Simulation summary

| crystal | theory | remark | result |
|---|---|---|---|
| CaFe2O4-type SrIn₂O₄(100) on hexagonal WSe₂(0001) | r2SCAN+rVV10 | - | separation work 0.62 J m-2; shortest nearest-neighbour distance across the interface 2.76 Å; interfacial dipole energy 0.60 eV |
| CoAl(110)/TaC(110) (rock salt type) | r2SCAN+rVV10 | - | ideal work of separation (W_sep) 4.01 J m-2; work of adhesion Wad (at most 2γ_metal) 4.01 J m-2; equilibrium contact angle 60 degrees; interface distance d_int 2.02 Å |
| cubic TiIr₃(100) on tetragonal Mn₂Au(001) | r2SCAN+rVV10 | - | separation work 4.19 J m-2; shortest nearest-neighbour distance across the interface 2.40 Å; work function difference (TiIr₃ minus Mn₂Au) 1.14 eV |
| α-Al(100) on tetragonal GeO₂(100) | r2SCAN+rVV10 | this method failed a lab check: work of separation | separation work 3.13 J m-2 |
| Fm-3m Co(110) on Cmcm ZrSi2(010) | r2SCAN+rVV10 | - | separation work 4.71 J m-2; shortest nearest-neighbour distance across the interface 2.17 Å; work function difference (Co minus ZrSi₂) -0.89 eV |
| tetragonal TiAl₃(101) on cubic Rb₂SnCl₆(111) | r2SCAN+rVV10 | this method failed a lab check: work of separation | separation work 1.37 J m-2 |
| cubic BN(100) on rhombohedral GeTe(112̄0) | r2SCAN+rVV10 | - | separation work 0.87 J m-2; shortest nearest-neighbour distance across the interface 1.96 Å; interfacial dipole energy -0.22 eV |
| rhombohedral LaAlO₃(101̄4) on cubic La₂Hf₂O₇(110) | r2SCAN+rVV10 | - | separation work 1.05 J m-2; shortest nearest-neighbour distance across the interface 2.04 Å; interfacial dipole energy 0.61 eV |
| α-Pt₂Si(101) on tetragonal PtS(100) | r2SCAN+rVV10 | this method failed a lab check: work of separation | separation work 1.84 J m-2 |
| orthorhombic KCuO₂(110) on monoclinic Bi₂Se₃O₁₀(110) | r2SCAN+rVV10 | - | separation work 0.40 J m-2; shortest nearest-neighbour distance across the interface 1.81 Å; interfacial dipole energy -1.82 eV |
| cubic YPd₃(100) on orthorhombic SrH₂(011) | r2SCAN+rVV10 | this method failed a lab check: work of separation | separation work 1.97 J m-2 |
| ferroelectric orthorhombic ZrO₂(100) on scheelite-type CaZnF₄(001) | r2SCAN+rVV10 | - | separation work 2.09 J m-2; shortest nearest-neighbour distance across the interface 2.02 Å; interfacial dipole energy -0.15 eV |
| Fm-3m HfO2(110) on Pm-3m KTaO3(110) | r2SCAN+rVV10 | - | separation work 1.94 J m-2; shortest nearest-neighbour distance across the interface 1.91 Å; interfacial dipole energy 0.56 eV |
| Ia-3 Lu2O3(110) on F-43m AlAs(110) | r2SCAN+rVV10 | - | separation work 1.06 J m-2; shortest nearest-neighbour distance across the interface 1.78 Å; interfacial dipole energy -2.14 eV |
| Ni(111) on MoN-ended MoN(11−20) (δ-MoN structure) | r2SCAN+rVV10 | - | ideal work of separation (W_sep) 3.61 J m-2; work of adhesion Wad (at most 2γ_metal) 3.61 J m-2; equilibrium contact angle 63 degrees; interface distance d_int 1.87 Å |
| CsCl-type LiTl(100) on hexagonal ZnO(112̄0) | r2SCAN+rVV10 | this method failed a lab check: work of separation | separation work 1.48 J m-2 |
| Hf(0001)/LaScO₃(100) (orthorhombic perovskite type) | r2SCAN+rVV10 | this method failed a lab check: a work of adhesion's change between two substrates | ideal work of separation (W_sep) 2.16 J m-2; work of adhesion Wad (at most 2γ_metal) 2.16 J m-2; equilibrium contact angle 90 degrees |
| anti-bixbyite Mg₃P₂(110) on tetragonal CuAlSe₂(101) | r2SCAN+rVV10 | - | separation work 1.13 J m-2; shortest nearest-neighbour distance across the interface 2.24 Å; interfacial dipole energy -0.51 eV |
| orthorhombic AlInN₂(110) [wurtzite (10-10)] on tetragonal MgF₂(101) | r2SCAN+rVV10 | - | separation work 0.77 J m-2; shortest nearest-neighbour distance across the interface 1.83 Å; interfacial dipole energy -0.19 eV |
| tetragonal BaNb₇O₉(001) on rhombohedral AgInO₂(011̄2) | r2SCAN+rVV10 | this method failed a lab check: work of separation | separation work 1.05 J m-2 |
| tetragonal HgCdTe₂(100) [zincblende (110)] on tetragonal SrTiN₂(001) | r2SCAN+rVV10 | - | separation work 0.43 J m-2; shortest nearest-neighbour distance across the interface 2.21 Å; interfacial dipole energy 1.43 eV |
| tetragonal Nb₃Si₂(110) on cubic SrTiO₃(110) | r2SCAN+rVV10 | this method failed a lab check: work of separation | separation work 2.18 J m-2 |
| R3m ZrCl2(0001) on Cmc21 Si2N2O(010) | r2SCAN+rVV10 | - | separation work 0.23 J m-2; shortest nearest-neighbour distance across the interface 3.10 Å; interfacial dipole energy -0.27 eV |
| trigonal SnSe₂(0001) on rhombohedral Bi₂Se₃(0001) | r2SCAN+rVV10 | - | separation work 0.24 J m-2; shortest nearest-neighbour distance across the interface 3.42 Å; interfacial dipole energy -0.02 eV |
| CoAl(110)/Ta₂C(011̄1) (anti-CdI2 type) | r2SCAN+rVV10 | - | ideal work of separation (W_sep) 3.57 J m-2; work of adhesion Wad (at most 2γ_metal) 3.57 J m-2; equilibrium contact angle 70 degrees; interface distance d_int 2.18 Å |
| monoclinic PbTi₃O₇(001) on hexagonal MoS₂(0001) | r2SCAN+rVV10 | - | separation work 0.31 J m-2; shortest nearest-neighbour distance across the interface 3.09 Å; interfacial dipole energy -0.18 eV |
| hexagonal Nd₂O₃(0001) on orthorhombic Ag₂GeS₃(010) | r2SCAN+rVV10 | - | separation work 0.91 J m-2; shortest nearest-neighbour distance across the interface 1.83 Å; interfacial dipole energy -0.99 eV |
| tetragonal Ba₂ZrO₄(110) on orthorhombic SrZnO₂(001) | r2SCAN+rVV10 | - | separation work 1.65 J m-2; shortest nearest-neighbour distance across the interface 2.17 Å; interfacial dipole energy -0.57 eV |
| tetragonal FePt(100) on rhombohedral Sb₂Te₂Se(0001) | r2SCAN+rVV10 | this method failed a lab check: work of separation | separation work 1.70 J m-2 |
| TiAl(101)/HfO₂(110) (polar orthorhombic hafnia structure) | r2SCAN+rVV10 | this method failed a lab check: a work of adhesion's change between two substrates | ideal work of separation (W_sep) 1.93 J m-2; work of adhesion Wad (at most 2γ_metal) 1.93 J m-2; equilibrium contact angle 93 degrees |
| R-3c InF3(01-12) on Pbcn MgNb2O6(100) | r2SCAN+rVV10 | - | separation work 1.20 J m-2; shortest nearest-neighbour distance across the interface 1.92 Å; interfacial dipole energy 0.70 eV |
| C15 YRh₂(110) on tetragonal HgCdTe₂(112) [zincblende (110)] | r2SCAN+rVV10 | this method failed a lab check: work of separation | separation work 1.95 J m-2 |